At the r²SCAN level, AgPt₄Mn in P4/mmm shows a crystal density of 16.99 g/cm^3, a cohesive energy of 5.13 eV/atom and a DOS at the Fermi level of 0.79 per eV per atom. At the r²SCAN+rVV10 level, VHf₂N₄ in C2/m shows a crystal density of 8.81 g/cm^3, a formation energy ΔEcp relative to the most competing phases of 58 meV/atom and a cohesive energy of 7.01 eV/atom. At the r²SCAN level, YIn2N3 in R3m shows a crystal density of 6.44 g/cm^3, a formation energy ΔEcp relative to the most competing phases of 79 meV/atom and a cohesive energy of 4.52 eV/atom. At the r²SCAN+rVV10 level, NiSe in F4̄3m shows a crystal density of 6.28 g/cm^3, a cohesive energy of 4.03 eV/atom and a DOS at the Fermi level of 0.954 per eV per atom. In experiments on NiSe (mäkinenite, R3m), the density is 7.23 g/cm³. In experiments on NiSe (phase not stated), the cohesive energy is 3.77 eV per atom (heats of formation). According to r²SCAN, Mg₂Y₂BaC₃ in P4/mmm has a crystal density of 3.97 g/cm^3, a formation energy ΔEcp relative to the most competing phases of 177 meV/atom, a cohesive energy of 4.72 eV/atom and a DOS at the Fermi level of 0.45 per eV per atom. According to r²SCAN+rVV10, LaAlSiS5 in P21/c has a crystal density of 3.16 g/cm^3, a formation energy ΔEcp relative to the most competing phases of 54 meV/atom and a cohesive energy of 4.97 eV/atom. According to r²SCAN, HfY₆SrN₈ in Fm3̄m has a crystal density of 6.49 g/cm^3 and a cohesive energy of 6.31 eV/atom. At the r²SCAN level, Lu2CoRu3 in R-3m shows a crystal density of 11.98 g/cm^3, a formation energy ΔEcp relative to the most competing phases of 16 meV/atom, a cohesive energy of 5.72 eV/atom and a DOS at the Fermi level of 0.65 per eV per atom. At the r²SCAN level, BaHgGe2O6 in P21/c shows a crystal density of 6.10 g/cm^3, a formation energy ΔEcp relative to the most competing phases of 55 meV/atom and a cohesive energy of 4.57 eV/atom. At the r²SCAN level, PtHg3 in P4/nmm shows a crystal density of 13.72 g/cm^3, a formation energy ΔEcp relative to the most competing phases of 61 meV/atom, a cohesive energy of 1.85 eV/atom and a DOS at the Fermi level of 0.28 per eV per atom. At the r²SCAN level, grossular (Al₂Ca₃Si₃O₁₂) shows a crystal density of 3.60 g/cm^3, a formation energy ΔEcp relative to the most competing phases of -28 meV/atom and a cohesive energy of 6.39 eV/atom. Experimentally, Al2Ca3Si3O12 (Ia-3d) has a density of 3.59 g/cm³ (grossular, synthetic). At the r²SCAN level, Ca₃As₂ in R3̄c shows a crystal density of 2.89 g/cm^3 and a cohesive energy of 3.73 eV/atom. Experiment gives Ca3As2 (phase not stated) a density of 3.031 g/cm³ (298 K). At the r²SCAN+rVV10 level, Sc₃BiTe₆ in P2₁/m shows a crystal density of 5.80 g/cm^3, a formation energy ΔEcp relative to the most competing phases of 24 meV/atom and a cohesive energy of 4.15 eV/atom. According to r²SCAN, BeMn₆Nb₆Si₃BP in P3 has a crystal density of 6.93 g/cm^3, a formation energy ΔEcp relative to the most competing phases of 43 meV/atom, a cohesive energy of 5.29 eV/atom and a DOS at the Fermi level of 0.65 per eV per atom. At the r²SCAN level, Sr2InAlO5 in I4/mmm shows a crystal density of 4.94 g/cm^3, a formation energy ΔEcp relative to the most competing phases of 107 meV/atom and a cohesive energy of 5.37 eV/atom. According to r²SCAN, Hf2VAu in P4/nmm has a crystal density of 13.43 g/cm^3, a formation energy ΔEcp relative to the most competing phases of 49 meV/atom, a cohesive energy of 5.50 eV/atom and a DOS at the Fermi level of 0.67 per eV per atom.